Q: What does r²SCAN give for In3MgSn4Sr2 in P-4m2?
A: The Sn 5p PDOS per atom integrated over occupied states is 3.1 and the normalized first moment of the occupied Sn 5p projected density of states about EF is -2.76 eV.

Q: What does r²SCAN give for Au in Fm-3m?
A: The Au 5d PDOS per atom integrated over occupied states is 9.8 and the normalized first moment of the occupied Au 5d projected density of states about EF is -4.28 eV.

Task: estimate the r²SCAN result for Al2SbTi5 in I4/mcm.
Answer: Ti 3d PDOS per atom integrated over occupied states 3.0, normalized first moment of the occupied Ti 3d projected density of states about EF -1.19 eV, Al 3p PDOS per atom integrated over occupied states 2.5, normalized first moment of the occupied Al 3p projected density of states about EF -2.28 eV, Sb 5s PDOS per atom integrated over occupied states 1.5 and normalized first moment of the occupied Sb 5s projected density of states about EF -10.49 eV

Task: estimate the r2SCAN+rVV10 result for La3SbN in P63/mmc.
Answer: La 5d PDOS per atom integrated over occupied states 2.0, normalized first moment of the occupied La 5d projected density of states about EF -2.13 eV, La 4f PDOS per atom integrated over occupied states 0.2, normalized first moment of the occupied La 4f projected density of states about EF -2.09 eV, Sb 5s PDOS per atom integrated over occupied states 1.5 and normalized first moment of the occupied Sb 5s projected density of states about EF -9.46 eV

Task: estimate the r²SCAN result for Au2FePd9 in P4/mmm.
Answer: Fe 3d PDOS per atom integrated over occupied states 6.3, normalized first moment of the occupied Fe 3d projected density of states about EF -4.08 eV, Pd 4d PDOS per atom integrated over occupied states 9.3, normalized first moment of the occupied Pd 4d projected density of states about EF -2.51 eV, Au 5d PDOS per atom integrated over occupied states 9.7 and normalized first moment of the occupied Au 5d projected density of states about EF -4.08 eV

Q: What does r2SCAN+rVV10 give for C20H20Br2CuN4O4 in P-1?
A: The C 2p PDOS per atom integrated over occupied states is 2.7, the mean energy of the filled carbon 2p states measured from the valence band edge is -5.81 eV, the O 2p PDOS per atom integrated over occupied states is 4.7, the mean energy of the filled oxygen 2p states measured from the valence band edge is -3.88 eV, the Br 4p PDOS per atom integrated over occupied states is 5.6 and the mean energy of the filled bromine 4p states measured from the valence band edge is -1.38 eV.

Task: estimate the r²SCAN result for C3Mo2ScZr in Cm.
Answer: Sc 3d PDOS per atom integrated over occupied states 1.8, normalized first moment of the occupied Sc 3d projected density of states about EF -2.90 eV, Zr 4d PDOS per atom integrated over occupied states 2.9, Mo 4d PDOS per atom integrated over occupied states 5.0, normalized first moment of the occupied Mo 4d projected density of states about EF -3.54 eV and C 2p PDOS per atom integrated over occupied states 3.2

Task: estimate the r²SCAN result for Ag3Ga4La2Zn in P-4m2.
Answer: La 5d PDOS per atom integrated over occupied states 2.1, normalized first moment of the occupied La 5d projected density of states about EF -2.09 eV, La 4f PDOS per atom integrated over occupied states 0.1, normalized first moment of the occupied La 4f projected density of states about EF -1.55 eV, Ag 4d PDOS per atom integrated over occupied states 9.7 and normalized first moment of the occupied Ag 4d projected density of states about EF -5.36 eV

Task: estimate the r²SCAN result for GdPd2In in Fm-3m.
Answer: In 5s PDOS per atom integrated over occupied states 1.2, normalized first moment of the occupied In 5s projected density of states about EF -5.88 eV, In 5p PDOS per atom integrated over occupied states 2.2 and normalized first moment of the occupied In 5p projected density of states about EF -2.62 eV

Task: estimate the r²SCAN result for Al2CuGaLa in Imm2.
Answer: La 5d PDOS per atom integrated over occupied states 2.4, normalized first moment of the occupied La 5d projected density of states about EF -2.16 eV, La 4f PDOS per atom integrated over occupied states 0.1, normalized first moment of the occupied La 4f projected density of states about EF -1.67 eV, Cu 3d PDOS per atom integrated over occupied states 9.7 and normalized first moment of the occupied Cu 3d projected density of states about EF -3.53 eV

Q: What does r2SCAN+rVV10 give for K2TcBr6 in Fm-3m?
A: The K 3p PDOS per atom integrated over occupied states is 6.0, the mean energy of the filled potassium 3p states measured from the valence band edge is -12.47 eV, the Tc 4d PDOS per atom integrated over occupied states is 5.3, the mean energy of the filled technetium 4d states measured from the valence band edge is -2.70 eV, the Br 4p PDOS per atom integrated over occupied states is 5.4 and the mean energy of the filled bromine 4p states measured from the valence band edge is -1.74 eV.

Task: estimate the r2SCAN+U+rVV10 result for Cl6MgMnTl2 in P21/c.
Answer: Tl 6s PDOS per atom integrated over occupied states 2.0, mean energy of the filled thallium 6s states measured from the valence band edge -2.79 eV, Tl 6p PDOS per atom integrated over occupied states 0.7, Mn 3d PDOS per atom integrated over occupied states 5.2, mean energy of the filled manganese 3d states measured from the valence band edge -2.58 eV and Cl 3p PDOS per atom integrated over occupied states 5.6